Simulation summary

WO3 (Pbcm) was studied in r²SCAN, where its band-gap shift per unit pressure equals -17.2 meV/GPa, its theoretical volume deformation potential of the band gap a_V equals 2.67 eV, its theoretical derivative of the smallest direct gap with respect to ln V equals 2.63 eV and its bulk modulus (K) equals 155 GPa. As measured, WO3 (P21/c) has a bulk modulus of 27 GPa.

Ba2Mg2Zn3 (C2/m) was studied in r²SCAN, where its partial DOS of Ba 5d states at E_F per eV and Ba atom equals 1.13 and its partial DOS of Zn 3d states at E_F per eV and Zn atom equals 0.007.

YCo6Sn6 (P6/mmm) was studied in r²SCAN, where its average partial charge on yttrium by Bader partitioning equals 1.55 e, its average partial charge on cobalt by Bader partitioning equals -0.20 e and its average partial charge on tin by Bader partitioning equals -0.06 e.

SrMg2SnGe (I4mm) was studied in r²SCAN, where its Sr-site V_zz equals 1.68 ×10²¹ V/m², its strontium electric field gradient (EFG) asymmetry parameter equals 0.00, its Sr NQCC (absolute value) equals 12.4 MHz, its highest ν_NQR(Sr) equals 2.06 MHz, its Mg-site V_zz equals 0.24 ×10²¹ V/m² and its magnesium electric field gradient (EFG) asymmetry parameter equals 0.69.

Within r2SCAN+rVV10, Sc5Cl8 (C2/m) is found to have a B_0 of 28 GPa.

Ba2Au2Ge (C2/m) was studied in r²SCAN, where its interband imaginary permittivity ε″ at 3 eV equals 4.8 and its interband imaginary permittivity ε″ at 5 eV equals 6.1.

Within r²SCAN, Hf2ON2 (P1) is found to have a convex hull distance ΔE_hull of 6 meV/atom, an atomization energy per atom of 7.49 eV/atom, a calculated density of 10.5 g/cm3 and a DFT+SOC formation energy of -2.460 eV/atom.

Within r²SCAN, MnCuGa2 (P4/mmm) is found to have an atomic volume of 14 Å3/atom.